Simulation summary

PbCO3 in Pmmn, at 4 GPa by LDA → calculated bandgap 3.07 eV; vs experiment: PbCO3 (Pnma) at ambient pressure: band gap = 4.4 eV
Y5NiTe4 in I4/m, no. 87 by r²SCAN (remark: without LO-TO splitting) → highest Γ-point phonon frequency 198 cm^-1
Ba4AgAuO6 in Cmcm, no. 63, at 20 GPa by HSE → calculated bandgap 2.70 eV
HfZrTaO6 in Cmmm, no. 65 by r²SCAN → mean atomic volume 10.6 Å3/atom
PbCoS2 in P4/nmm, no. 129, ferromagnetically ordered by GAM (remark: doubtful) → magnetization M 0.17 μ_B/atom
Hf2IrRhCo2Ga2 in P-4m2, no. 115 by TPSS → mean density of states in a window of roughly ±0.2 eV centred on E_F 0.306 states/eV per atom, spin polarization ratio near the Fermi energy 90.44 %, maximum atom-resolved spin moment 1.005 μ_B
Nb5MoCo4 in P4/mmm, no. 123, -1% equibiaxial strain in (001) by r²SCAN → ε_⊥ (normal to the (001) plane) 0.931 %
Mn3FeB3C in Pm, no. 6, (001)-plane biaxial strain: +2.4%, cell clamped out of plane by GGA-PBEsol → mean distance to the closest neighbouring atom 1.951 angstrom, shortest B–neighbor distance in the first coordination shell 1.749 angstrom, longest B bond length in the first coordination shell 1.797 angstrom
Ba2TiMoO6 in Fm-3m, no. 225 by r²SCAN → formation energy per atom -3.05 eV atom⁻¹
Mn2Mo in P63/mmc, no. 194 by LDA → calculated bandgap 0.00 eV
Ag4Cu3Al in I4/mmm, no. 139 by GGA-PBEsol → mean density of states in a window of roughly ±0.2 eV centred on E_F 0.296 states/eV per atom, G_Hill 37.24 GPa, modulus of elasticity (Hill average) 102.1 GPa, elastic stiffness c11 159.6 GPa, elastic stiffness c12 118.0 GPa, elastic stiffness c13 123.0 GPa
Sr4Ga3Ge in Pmm2, no. 25 by r²SCAN → formation energy per atom -0.56 eV atom⁻¹